Calculated properties

At the PBEsol level, Cd3ZnS4 in P-43m (remark: doubtful) shows a ⟨ε_∞⟩ of 6.422.

According to r2SCAN, 15R-SiC has a static dielectric constant ε_0 of 9.9. Experimentally, it has a static permittivity of 9.7 (15R, in the basal plane).

According to PET-MAD-S 1.6 (machine-learned potential), Al2PAs in R3m (remark: without LO-TO splitting) has a highest optical phonon frequency at Γ of 413 1/cm.

At the PBE level, ScGaIn₂O₆ in R3 (strained +5.4% in shear between [112̄0] and [0001]) shows an electron effective mass of 0.28 mₑ.

At the LDA level, SrPd2Ge2 in I4/mmm shows a DOS near E_F (about ±0.2 eV) of 0.550 states/eV per atom.

At the WC level, Ag₃In₄ in I4/mmm (remark: doubtful: it includes the strain energy of another functional's geometry) shows an enthalpy of formation of 0.01 eV atom⁻¹.

According to HSE06@PBE, In3P2As in Cm (-3% biaxial strain in the (001) plane) has a computed direct gap E_g,dir of 0.939 eV.

According to PBE0, LiRuN in P6₃mc has a computed direct gap E_g,dir of 2.113 eV.

At the SevenNet-0 (machine-learned potential) level, Ba₂ZrTiO₆ in P4/mmm ((001) biaxial strain, ε = +2%) shows an atomic volume of 14.6 Å^3/atom.

At the SevenNet-0 (machine-learned potential) level, BaHfO₂ in R3m shows a lowest zone-center optical phonon frequency (negative if imaginary) of 49.23 1/cm.

At the PBE level, AlGaAs₂ in Cm (remark: doubtful: it includes the strain energy of another functional's geometry) shows an enthalpy of formation of -0.41 eV atom⁻¹.

According to PET-MAD-S 1.6 (machine-learned potential), HfN in Fm3̄m (with the lattice vectors of TiN) has a K_0 of 550 GPa. When unstrained HfN (rock salt, Fm-3m) is measured, the bulk modulus is 306 GPa (from single-crystal elastic constants).